crystal	space group	case	theory	remark	result
monoclinic InGaZnO₄	P2/m	Si–Zn defect pair (Si_Ga–Zn_Ga), with its cations ordered, in its lowest form at each charge	HSEsol	the supercell may bias an open shell's anisotropy; not checked against measurements	minimum principal component of the elastic dipole tensor, charge state +1, Fermi level at the valence band maximum (positive for expansion) -1.7 eV; middle principal elastic dipole moment at charge +1, Fermi level at VBM (sign convention: positive expands the crystal) -1.5 eV; maximum principal elastic dipole, charge +1, E_F − E_VBM = 0 (positive for expansion) 6.8 eV
a-SiO₂ with an OH site density of 4.1 sites/nm²	-	reaction O-H* + Ru(EtCp)2 → O-Ru(EtCp)* + EtCpH (Ru(EtCp)2 = bis(ethylcyclopentadienyl)ruthenium) at a full inhibitor layer of butyltrihydroxysilane (bound by Si(nBu)(OH)3 + H* → SiC4H11O2* + H2O; 2.8 per nm²), less one molecule per cell,, 1.45 nm² cell	optB88-vdW//r2SCAN+rVV10	not checked against measurements; an unconfirmed saddle; one patch of a glass that a learned potential made; the slab has a lower form	TS energy relative to separated reactants 0.64 eV; activation barrier relative to the adsorbed state 2.03 eV
I atom transfer from adsorbed SiI₃ to the Si-terminated NbSi₂(101̄2) surface, leaving SiI₂*	-	-	r2SCAN+rVV10//rev-vdW-DF2	the same calculation in rev-vdW-DF2 missed its lab check	transition-state energy relative to the adsorbed reactant 0.06 eV
dissociation of adsorbed CH₂CHCHO into adsorbed CH₂CHCO and H on Rh(111)	-	-	harmonic transition-state theory on optB88-vdW//rev-vdW-DF2	the same calculation in rev-vdW-DF2 missed its lab check on barriers	log₁₀ of the forward rate constant k_f (s⁻¹) at 200 °C 10.4; log₁₀ of the forward rate constant k_f (s⁻¹) at 300 °C 10.9; log₁₀ of the forward rate constant k_f (s⁻¹) at 400 °C 11.3; log10 of the reverse rate constant in s⁻¹ at 300 °C, per site at unit coverages 8.1; log10 of the reaction probability per gas-surface collision at 300 °C 0.0
amorphous Ga2O3	-	H atom (of a hydroxyl; nearest O at 0.980 and 1.76 Å; its O has Ga at 1.89 Å (which has 5 O), Ga at 1.96 Å (5 O)) at interstitial H (charge -1; as a hydroxyl; nearest metals Ga at 2.4 Å, Ga at 2.4 Å, Ga at 2.5 Å, Ga at 2.8 Å and Ga at 3.2 Å)	LAK on r2SCAN geometries	such values missed their lab check, which had only other elements; a learned potential made the glass; metals trap two of the electrons, and in HSE06 such forms are almost never as stable as charge +1; includes a lasting rearrangement of the glass	C_Q(²H) 0.238 MHz; electric-field-gradient (EFG) asymmetry η 0.09
clean (001) surface of monoclinic HfO₂	-	ordered monolayer of the phosphonic acid C11H25O4P (R-PO(OH)2 → RPO3H* + H*, R = 11-hydroxyundecyl, H* on a surface anion)	rev-vdW-DF2	this kind of calculation missed its lab check; at one density or more, includes a rearrangement of the surface; at one density or more, protons moved, so the layer isn't quite the equation's product	packing density with the lower energy per molecule (2.53 vs. 3.79) 2.53 molecules/nm²
step in which adsorbed CHC and adsorbed O react to give adsorbed C2 and adsorbed OH on Ni(111)	-	-	rev-vdW-DF2	this method missed its lab check	transition-state energy relative to the separately adsorbed reactants 1.60 eV
bixbyite In₂O₃	Ia3̄	Ti substitutional on In (Ti_In), C2-symmetric In site, charge +1, no free-carrier scattering, 1e20 defects/cm³	HSE06 (partly with r2SCAN force constants) + T-matrix and Boltzmann transport	the same calculation in r2SCAN missed its lab check on dopants that give free carriers; the defect's scattering is probably a little low	average inverse relaxation time for phonon-defect scattering at 0.5 THz (force-constant change ΔK only) 0.0079 ns⁻¹; average inverse relaxation time for phonon-defect scattering at 1 THz (force-constant change ΔK only) 0.14 ns⁻¹; average inverse relaxation time for phonon-defect scattering at 1.5 THz (force-constant change ΔK only) 0.81 ns⁻¹; average inverse relaxation time for phonon-defect scattering at 2 THz (force-constant change ΔK only) 3.1 ns⁻¹; average inverse relaxation time for phonon-defect scattering at 3 THz (force-constant change ΔK only) 23 ns⁻¹; average inverse relaxation time for phonon-defect scattering at 4 THz (force-constant change ΔK only) 36 ns⁻¹
aqueous conversion of [Cu(C2H4NO2)(H2O)3]⁺ (square pyramidal, doublet, ligand bound by 1 O on N and 1 carbonyl O, protonated at amide N) to [Cu(C2H4NO2)(H2O)2]⁺ (square planar, doublet, ligand bound by 1 O on N and 1 carbonyl O, protonated at amide N)	-	balanced by liquid water; ligand, in any protonation state: acetohydroxamate	PBE0-D3(BJ)/SMD//B3LYP-D4 with no outer waters	not checked against measurements	standard Gibbs energy difference (products − reactants) at 25 °C 5.6 kJ/mol
bare TiN(100)	-	reaction MoCl5 → MoCl4* + Cl* at a full inhibitor layer of butyltrihydroxysilane (bound by Si(nBu)(OH)3 → SiC4H11O3* + ½ H2; 5.6 per nm²), less one molecule per cell,, 1.78 nm² cell	r2SCAN+rVV10	not checked against measurements; a product has no bond to the surface, and might desorb	reaction energy from the separated reactants to the adsorbed products -2.43 eV
gas-phase dissociative ionization e⁻ + ZnMe2(NHMe2) → ZnMe(NHMe2)⁺ + CH3 + 2 e⁻	-	-	B2GP-PLYP-D3(BJ)//ωB97X-D3(BJ)	not checked against measurements	thermochemical threshold at 0 K 7.79 eV
4H-SiC	P6₃mc	interstitial Al diffusion, path: the lowest for long-range travel within one plane, charge +3	HSE06	not checked against measurements	minimum eigenvalue of ΔP_ij = P_ij(saddle) − ⟨P_ij(ground state)⟩, averaged over orientations, P being the elastic dipole tensor (positive for expansion) -6.6 eV; middle principal value of the elastic dipole difference between the transition state and the orientational average of the ground state, positive for expansion 0.4 eV; largest principal value of the saddle-point elastic dipole tensor relative to the orientationally averaged ground-state dipole tensor (positive for lattice expansion) 12.2 eV
amorphous In-Ga-Zn-O (In:Ga:Zn = 3:1:2)	-	Zn atom (neighbours O at 1.94, 1.97 and 2.00 Å; H at 1.63 Å; nearest metal Zn at 2.83 Å; 1.63 Å from the defect) at interstitial H (charge -1; as H on metal; nearest metals Zn at 1.6 Å, In at 2.1 Å, Zn at 2.6 Å, Zn at 2.7 Å and Zn at 3.1 Å)	LAK on r2SCAN geometries	such values missed their lab check; a learned potential made the glass; usually not the lowest form at this charge	QCC C_Q for Zn-67 -13.1 MHz; electric-field-gradient (EFG) asymmetry η 0.49
polar orthorhombic (Pca21) ZrO2	-	(111) film at 0% biaxial strain, single domain, axis 1 the long one and 3 along the polarization as counted from fluorite	r2SCAN+rVV10	not checked against measurements	piezoelectric charge constant d33,f of a clamped film, perpendicular to the film plane -2.36 pm/V
surface reaction NH* + O* → OH* + N* on the Al/Co-terminated CoAl(110) surface	-	-	RPBE//rev-vdW-DF2	not checked against measurements	ΔE_r (each adsorbed species calculated separately) 0.59 eV
gaseous CoCp⁺	-	quartet, cation of: (cyclopentadienyl)cobalt	ωB97X-D3(BJ)	-	vibrational zero-point energy 2.284 eV
In-Zn-O in the amorphous phase (In:Zn at. ratio 1:3)	-	O atom (bonded to 1 In and 3 Zn at 1.97 to 2.14 Å), defect-free, quenched sample 3	r2SCAN with semicore states	such values missed their lab check; a learned potential made the glass	oxygen-17 quadrupolar coupling C_Q -2.19 MHz
AlN(101̄0) surface carrying 2.2 adsorbed chlorine atoms per nm², with no adsorbates beforehand	-	0.93 nm² cell	rev-vdW-DF2//r2SCAN+rVV10	-	shift of the vacuum level from the unmodified surface, relative to the potential deep in the slab 0.53 eV
aqueous cleavage of the Si-O bond of SiF2-O in the ring SiF2O(SiH2O) (a cluster model of strained SiO2) by water	-	3 further explicit waters, in pure water, associative path	DLPNO-CCSD(T)/CBS//B3LYP-D4 plus ωB97M-V/SMD solvation	this method missed its lab check; no saddle was found, so a constrained structure stands in for it; in ωB97M-V/SMD it lies below a neighboring minimum, so is no barrier from that side	Gibbs free energy of the first transition state (Si-O bond formation) relative to the separated reactants at 25 °C 25.3 kJ/mol
step in which adsorbed Mo(C₂H₅)Cl₃ and adsorbed H react to give adsorbed MoCl₃ and adsorbed C₂H₆ on Mo(110)	-	-	harmonic transition-state theory on RPBE//rev-vdW-DF2	a bond is so stretched that an adsorbate may be little more than its pieces; further bonds break past the saddle	200 °C forward rate constant per site at unit coverages, log10(k/s⁻¹) 3.0; 300 °C forward rate constant per site at unit coverages, log10(k/s⁻¹) 4.9; 400 °C forward rate constant per site at unit coverages, log10(k/s⁻¹) 6.2
tetragonal (P42/nmc) phase of HfO₂ doped with Y on 6.25% of cation sites, with 1.56% of the O sites vacant for charge compensation	-	clamped to the polar phase's (111) plane at +2% biaxial strain, in its own lowest orientation, one quasi-random Hf30Y2O63 cell	r2SCAN+rVV10	the tetragonal cell is distorted, and is tetragonal only on average	V per cation 33.75 Å3; mean biaxial stress (tension positive) 2.3 GPa
amorphous organosilica (SiCOH) with a quarter of its siloxane linkages replaced by Si-CH₂-Si (represented by Si₃₂C₁₆O₄₈H₃₂)	-	reaction Si-O + H2 → Si-H + H-O of one molecule with one Si-O bond, at one 1.62 Å bond picked for a low product, with the attacked Si bonded to 4 O, and the leaving O to 2 Si at an angle of 162° to the bond, at the transition state	r2SCAN+rVV10	the glass is a bond-switching model	magnitude of the imaginary frequency with all other glass atoms fixed 948 cm⁻¹; separation between the Si under attack and the departing O 1.88 angstrom; r(Si_attacked–H_mol) for the molecule's attacking atom 1.68 angstrom; distance between the attacking H of the molecule and the transferred H 1.14 angstrom; distance d(O–H) between the leaving and transferred atoms 1.12 angstrom
bare Si(100)-p(2×2) surface with asymmetric dimers	-	recoil ejection of Si from the surface, kick along the outward normal to the Si atom, which has 3 Si-Si bonds to the surface and is outermost, 1.18 nm² cell at 0 K, one trajectory after a recoil of 8.431 eV	r2SCAN molecular dynamics	-	Si rise (t = 7.19 fs) 0.54 angstrom; Si rise (t = 15.01 fs) 1.07 angstrom; Si rise (t = 22.51 fs) 1.51 angstrom; Si rise (t = 33.24 fs) 2.04 angstrom; Si rise (t = 45.96 fs) 2.56 angstrom; Si rise (t = 60.44 fs) 3.08 angstrom
amorphous Si₂N₂O with surface coverages of 1.7 nm⁻² for NH₂, 3.4 nm⁻² for OH and 3.4 nm⁻² for NH	-	reaction O-H* + PCl3 → O-PCl2* + HCl, 1.18 nm² cell	ωB97M-V//r2SCAN+rVV10	not checked against measurements; its edge-sharing tetrahedra may be unusually reactive; one patch of a glass that a learned potential made; the adsorbed by-product has given its proton to another atom; the slab has a lower form	reaction energy from the separated reactants to the adsorbed products -1.35 eV; byproduct desorption energy, E_des 0.89 eV
Pca2₁ HfO₂ with 6.25% Ca on cation sites, compensated by vacancies on 3.12% of O sites	-	(001) film at 0% biaxial strain, one quasi-random Hf30Ca2O62 cell, single domain, axis 1 the long one and 3 along the polarization as counted from fluorite	PBEsol	not checked against measurements	elastic constant C11 355 GPa; elastic constant C22 363 GPa; elastic constant C33 368 GPa; elastic constant C23 125 GPa; elastic constant C13 116 GPa; elastic constant C12 143 GPa
vacuum-separated Hf₀.₅Zr₀.₅O₂ (111) slab containing 3 cation planes and constructed from the nonpolar orthorhombic structure (space group Pbcn)	-	indexed on a 4.9 × 5.7 × 5.2 Å cell, Hf and Zr in alternate planes, bare	r2SCAN+rVV10	not checked against measurements; it may have no barrier to the lower form; only metastable	surface stress along the 7.18 Å cell edge (tensile positive) 1.73 N/m; in-plane surface stress normal to the 7.18 Å lattice vector (positive = tensile) 1.55 N/m; absolute off-diagonal component of the surface stress tensor, with one axis along the 7.18 Å cell edge 0.59 N/m
aqueous cleavage of the Ge-O bond of Ge(GeH3)3-OH (a cluster model of germanium) by H2O2 (keeping its O-O bond)	-	3 further explicit waters, etchant at 1 mol/L, an alternative to the lowest path found, direct path with no adduct	ωB97M-V/SMD//B3LYP-D4	this method missed its lab check	Δ‡G at 25 °C (greatest increase from the reactants or any preceding local minimum) 107.0 kJ/mol
Mo/N-terminated β-Mo₂N(001) with adsorbed NH₂NH	-	-	optB88-vdW//rev-vdW-DF2	the same calculation in rev-vdW-DF2 missed its lab check	formation energy relative to NH₃(g) and H₂(g) -0.13 eV
antipolar orthorhombic (Pbca) Hf0.5Zr0.5O2 with Si on 6.25% of the cation sites	-	clamped to the polar phase's (111) plane at +3% biaxial strain, in its own lowest orientation, one quasi-random Hf15Zr15Si2O64 cell	r2SCAN+rVV10	-	effective coordination number of oxygen 3.1; average bond length l_av of O 2.101 angstrom
intermediate species in Ti–O bond rupture via H₂SO₄ attack on Ti(OH)₃-OTi(OH)₃ (a molecular model of TiO₂) in aqueous medium	-	3 further explicit waters, etchant at 1 mol/L, its parts already together, a path on which the metal first binds the new group; at this point: with the bond whole and a new group other than water on the metal	ωB97M-V/SMD//B3LYP-D4	-	Wiberg bond index of the Ti–O bond to the leaving group 0.47; IAO partial charge of the central Ti 1.49 e; IAO charge on the leaving O -0.76 e
gas-phase dissociation GaCl3(PH3)⁺ (in loosely held pieces) → GaCl3 + PH3⁺	-	-	ωB97M-V//ωB97X-D3(BJ)	not checked against measurements; DFT may falsely share the charge between the ion's pieces	dissociation energy (T = 0 K) 0.71 eV
4H-SiC with a nitrided SiO₂ dielectric on its polar faces	-	C atom (bonded to 4 Si at 1.87 to 1.93 Å; 1.9 Å from the defect's centre; 1.3 Å into the 4H-SiC from the interface at the Si face (0001) of 4H-SiC) at a Si dangling bond (backed by three C) (charge 0; spin moment 1 μB; 0.7 Å into the 4H-SiC from the interface at the Si face (0001) of 4H-SiC) in a stack	PBEsol ΔSCF on HSE06 geometries	atoms' shifts narrowly missed their lab check; one small model of the interface	initial-state C 1s binding energy shift relative to the same atom in the defect-free structure 0.13 eV; final-state term of ΔE_B(C 1s) relative to the same atom in the defect-free model -0.09 eV